DFT results

When CoPd3Ge2Si2 in P4mm is calculated with DFT (PBEsol) (remark: doubtful: the average over energy may be far from the value at the Fermi level itself, and can even change the other way), the density of states within about 0.2 eV of the Fermi level is 0.263 states/eV per atom.

When CaPt2Au4 in I4/mmm (+2.4% strain along the [110] axis, no transverse cell relaxation) is calculated with HSE06 hybrid DFT, the density of states within about 0.2 eV of the Fermi level is 0.311 states/eV per atom, the energy relative to the unstrained cell is 6.753 meV/atom and the uniaxial stress, positive in tension is 4.571 GPa.

When V4Pt5Pd in P4/mmm is calculated with DFT-LDA, the density of states within about 0.2 eV of the Fermi level is 0.779 states/eV per atom.

We ran r2SCAN meta-GGA on W6PtRh in P4/mmm (-1% uniaxial strain along [001]) and found that its density of states within about 0.2 eV of the Fermi level is 0.845 states/eV per atom, its energy relative to the unstrained cell is 0.840 meV/atom and its uniaxial stress, positive in tension is -1.384 GPa.

When ordered Ge0.5Si3.5C in Imm2 is calculated with DFT (PBEsol), the density of states within about 0.2 eV of the Fermi level is 0.095 states/eV per atom.

We ran revTPSS on Na5CuN2 in I4/mmm (+1% uniaxial strain along [001], other dimensions held) and found that its density of states within about 0.2 eV of the Fermi level is 0.434 states/eV per atom.

We ran rev-vdW-DF2 on Sn2ReS3Se3 in Cm and found that its density of states within about 0.2 eV of the Fermi level is 0.235 states/eV per atom.

When Mo3Cr2C2N3 in I4mm is calculated with MS1 (remark: doubtful), the density of states within about 0.2 eV of the Fermi level is 0.388 states/eV per atom, the spin polarisation near the Fermi level is -7.75 % and the largest spin moment on one atom is 2.688 μB.

When rhombohedral perovskite LaNiO3 is calculated with BLYP, the density of states within about 0.2 eV of the Fermi level is 0.356 states/eV per atom.

When Hf5RhRu4 in P4/mmm is calculated with mBEEF, the density of states within about 0.2 eV of the Fermi level is 0.331 states/eV per atom.

We ran r2SCAN meta-GGA on Ta3MoN2 in P3m1 (ε_biax = +1.5% in the (0001) plane) and found that its density of states within about 0.2 eV of the Fermi level is 0.506 states/eV per atom, its energy relative to the unstrained cell is 4.839 meV/atom and its mean in-plane stress, positive in tension is 4.044 GPa.

We ran DFT-LDA on Ni2AgCu3Al2 in R3m and found that its density of states within about 0.2 eV of the Fermi level is 0.389 states/eV per atom.

When YGa in Cmcm (-2% [100] uniaxial strain) is calculated with r2SCAN meta-GGA, the density of states within about 0.2 eV of the Fermi level is 0.761 states/eV per atom, the mean Fermi velocity is 3.254 10⁵ m/s, the energy relative to the unstrained cell is 2.826 meV/atom and the uniaxial stress, positive in tension is -1.862 GPa.

We ran MS-PBEl on FePt6Zn in P4/mmm and found that its density of states within about 0.2 eV of the Fermi level is 0.749 states/eV per atom, its spin polarisation near the Fermi level is 12.75 % and its largest spin moment on one atom is 3.426 μB.

When ZrS in P4/nmm (+2% strain along the [100] axis, no transverse cell relaxation) is calculated with vdW-DF3-opt1, the density of states within about 0.2 eV of the Fermi level is 0.687 states/eV per atom, the mean Fermi velocity is 4.883 10⁵ m/s, the energy relative to the unstrained cell is 4.262 meV/atom and the uniaxial stress, positive in tension is 4.007 GPa.

We ran DFT (PBEsol) on Pt3Sn in Fm-3m and found that its density of states within about 0.2 eV of the Fermi level is 0.462 states/eV per atom and its mean Fermi velocity is 7.646 10⁵ m/s.

We ran DFT (PBEsol) on Na4SrCS in P-6m2 and found that its density of states within about 0.2 eV of the Fermi level is 0.234 states/eV per atom.

We ran vdW-DF3-opt2 on Ca2Ir4ZnSi3 in P-4m2 and found that its density of states within about 0.2 eV of the Fermi level is 0.318 states/eV per atom.

When NbZn2Ge in P4/mmm is calculated with MS-B86bl, the density of states within about 0.2 eV of the Fermi level is 0.532 states/eV per atom and the mean Fermi velocity is 5.654 10⁵ m/s.

We ran HSE06 hybrid DFT on MgFe2B2 in I4/mmm (remark: not the ground state) and found that its density of states within about 0.2 eV of the Fermi level is 0.426 states/eV per atom, its spin polarisation near the Fermi level is -43.57 % and its largest spin moment on one atom is 2.757 μB.

We ran AM05 on Zr4BN3 in Pm-3m (at 8 GPa) and found that its density of states within about 0.2 eV of the Fermi level is 0.304 states/eV per atom.

When NiHf in R-3m is calculated with r2SCAN meta-GGA, the density of states within about 0.2 eV of the Fermi level is 0.616 states/eV per atom, the mean Fermi velocity is 4.936 10⁵ m/s and the energy relative to the P31m structure is 275.6 meV/atom.

We ran r2SCAN meta-GGA on ZrMg2Ga in I4/mmm (cell parameters taken from ZrIn2Ga) and found that its density of states within about 0.2 eV of the Fermi level is 1.009 states/eV per atom and its mean Fermi velocity is 3.201 10⁵ m/s.

We ran HSEsol on Cr6AlP in Pm-3 and found that its density of states within about 0.2 eV of the Fermi level is 0.456 states/eV per atom, its shear modulus (Hill average) is 171.1 GPa, its Young's modulus (Hill average) is 428.2 GPa, its elastic constant C11 is 560.2 GPa, its elastic constant C12 is 150.6 GPa and its elastic constant C44 is 151.7 GPa.